crystal	symmetry	case	functional	remark	result
reactant complex of the gas-phase abstraction Pt(CH3)3Cp + O → Pt(CH2)(CH3)2Cp + OH	-	triplet	ωB97X-D3(BJ)	-	molar entropy at 298 K and 1 bar referenced to the isolated reactants -116.5 J/(mol K); bond length d_Pt–O of the additional bond between the two reacting species 2.79 angstrom; Mayer bond order of the additional Pt–O bond between the two reactants 0.17; Hirshfeld charge of the first reactant fragment 0.08 e; total spin population on the atoms of the first reactant 0.25
glassy Ga2O3	-	O atom (bonded to 4 Ga; 3.84 Å from the defect) at an O vacancy (charge +2; the missing O was bonded to 3 Ga; nearest metals Ga at 1.6 Å, Ga at 2.1 Å, Ga at 2.2 Å, Ga at 3.1 Å and Ga at 3.3 Å)	LAK on r2SCAN geometries	such values missed their lab check; a learned potential made the glass; includes a lasting rearrangement of the glass; the sign means little, as η is near 1	C_Q (e²qQ/h) of ¹⁷O -3.06 MHz
bare, unpassivated (1-102) surface of the α polymorph of Al2O3	-	S atom (bonded to H and C, and to Al of the surface; donating an H bond to O) of intact adsorbed EtSH, coverage 0.82 per nm²	r2SCAN ΔSCF on r2SCAN+rVV10 geometries	not checked against measurements; at best metastable, as a reacted form is lower	S 2p3/2 core-level shift (CLS) referenced to S bonded to H and C in gas-phase C2H5SH -0.36 eV; initial-state part of the S 2p3/2 shift (relative to S bonded to H and C in gaseous EtSH) 1.06 eV; final-state (screening) part of the S 2p3/2 shift (relative to S bonded to H and C in gaseous EtSH) -1.42 eV
C-doped Si3Ge (P-4m2, 0.521% of Si sites substituted, 1.9×10²⁰ cm⁻³)	-	ordered alloy, periodic array of neutral dopants, site beside 4 Si, at the undoped r2SCAN lattice, site symmetry -42m, no spin-orbit coupling	r2SCAN	not checked against measurements; another form is close in energy, and other methods may prefer it	rms electron–defect scattering matrix element of the dopant multiplied by supercell volume Ω, for q = 0.40 Å⁻¹ at 0.20 eV from the conduction band edge 30 eV Å³
an S vacancy with added Cl near the interface of amorphous Al2O3 on monolayer MoS2	-	1.5 Å into the monolayer MoS2 from interface 1	HISS	one site in one model; one charge is only metastable; a broken-symmetry spin state; the same calculation in HSE06 missed its lab check	CTL (-1/-2) referenced to the VBM of single-layer MoS2 2.41 eV
NiAl	Pm-3m	Ca impurity, rich limits set by the pure elements or spontaneous vacancies, ignoring other compounds	r2SCAN	this method missed its lab check	Ni-rich equilibrium activation enthalpy of diffusion via V_Al, with its most stable site as the zero of energy 2.70 eV; activation energy for Al-vacancy-mediated diffusion at equilibrium under Al-rich conditions, referenced to the most stable site 3.75 eV
Al adatom, Se side, on free-standing monolayer Janus 2H-MoSSe	-	-	HSE06	such sites, shapes and spins missed their lab check	total spin magnetization for charge state +1 0.0 μB; distance from Al to the nearest Se atom, charge state q = +1 2.74 angstrom; perpendicular height of the Al atom above the sheet's outermost atomic plane for q = +1 1.98 angstrom; Bader (QTAIM) charge of the Al atom, q = +1 0.90 e; total spin magnetization for charge state 0 1 μB; distance from Al to the nearest Se atom, charge state q = 0 2.70 angstrom
gas-phase dissociation YEt2(OH)⁺ (rearranged) → YEt(OH)⁺ (rearranged) + C2H5	-	-	ωB97M-V//ωB97X-D3(BJ)	not checked against measurements	dissociation energy D_0 0.97 eV
TiCl4-then-SiH4 thermal ALD of TiSi2 on Si/Ti-terminated C54 TiSi2(131) (a < b < c)	-	doses: 10 Pa for 2 s then 100 Pa for 10 s, with 5 s purges	a mean-field microkinetic model on optB88-vdW//rev-vdW-DF2 (worse than guessing on published processes)	this model missed its lab check; some by-products' volatility is assumed; saturation is unsure, as dense layers rebuild the surface; no growth of TiSi2; that may be false, as this functional puts deposition too far uphill	net number of Si atoms deposited per unit area per cycle at 400 °C 0.18 atoms/nm²; net number of Ti atoms deposited per unit area per cycle at 400 °C 0.088 atoms/nm²
hydroxylated wz-ZnO(0001) at a bridging-OH density of 5.6 nm⁻²	-	reaction O-H* + O-ZnMe* → (O)2Zn* + CH4 (later ligand exchange; following O-H* + ZnMe2 → O-ZnMe* + CH4; the grafted Zn is bonded to one O and one OH of the surface), 1.08 nm² cell	HSE06-D3(BJ)//r2SCAN+rVV10	r2SCAN+rVV10 missed its lab check on barriers; may be largely strain; the polar slab has an unscreened field	activation energy 1.65 eV; reverse barrier from the adsorbed products 0.67 eV
c-In2O3	-	Mg_In-Sn_In associate, charge +1, spin 1/2, on the In site with 6 O at a mean 2.18 Å and the In site with 6 O at a mean 2.19 Å, about C1 symmetry, nucleus: In with 6 O at 2.11 to 2.29 Å, 2.29 Å from the atom with the most spin	r2SCAN on HSE06 geometries	-	indium-115 quadrupole coupling constant eQV_zz/h 166 MHz; net unpaired spin inside the atomic Voronoi polyhedron -0.005 electrons
gaseous FeCpH	-	name: (cyclopentadienyl)hydridoiron	binary-encounter-Bethe (BEB) theory on G0W0 levels//ωB97X-D3(BJ)	not checked against measurements	electron-impact ionisation rate coefficient for Maxwellian electrons at kT = 2 eV 5.9e-16 m³/s; electron-impact ionisation rate coefficient for Maxwellian electrons at kT = 3 eV 4.1e-15 m³/s; electron-impact ionisation rate coefficient for Maxwellian electrons at kT = 5 eV 2.3e-14 m³/s; electron-impact ionisation rate coefficient for Maxwellian electrons at kT = 10 eV 1.1e-13 m³/s
α-cristobalite SiO2(101) with 4.9 single silanols per nm²	-	etch step (*NH)SiF(CH3)2 + HF(g) + H2O(g) → *NH2 + H2O(g) + SiF2(CH3)2(g) (HF breaking the last Si-N back bond, with H2O as the proton's relay), 1.63 nm² cell	transition-state theory on rev-vdW-DF2//r2SCAN+rVV10	r2SCAN+rVV10 missed its lab check on barriers; a higher saddle may lie on the way; the products lie above the transition state	base-10 logarithm of the first-order rate constant in s⁻¹ for reaction of the adsorbed reactant at 25 °C 0.3; base-10 logarithm of the first-order rate constant in s⁻¹ for reaction of the adsorbed reactant at 250 °C 5.4; base-10 logarithm of the first-order rate constant in s⁻¹ for reaction of the adsorbed reactant at 600 °C 8.1
Ga3AlP4	P-43m	Ca on Al's site, an ordered alloy	HSE06	-	shortest Ca–P separation, defect charge 0 2.66 angstrom; off-center displacement of Ca (charge state 0) 0.33 angstrom; shortest Ca–P separation, defect charge -1 2.64 angstrom; off-center displacement of Ca (charge state -1) 0.04 angstrom
single Ti impurity in carbon-doped silicon oxide (SiCOH) with 25% CH2 bridging	-	Fermi level at mid-gap	PBEsol on r2SCAN geometries	not checked against measurements; the glass is a bond-switching model	charge state with the lowest formation energy 1 e
Al(CH3CH(CH2)CH3)3* → Al(CH3CH(CH2)CH3)2* + CH3CH(CH2)CH3* on the mixed Al/Sc-terminated (111) surface of Al3Sc with 5.4 I/nm² preadsorbed	-	2.03 nm² cell	r2SCAN+rVV10//rev-vdW-DF2	the same calculation in rev-vdW-DF2 missed its lab check on clean surfaces' barriers; the saddle has no imaginary mode on a rigid slab; it binds differently on the clean surface	ΔEa,app (covered − clean), with gas-phase reference states 1.45 eV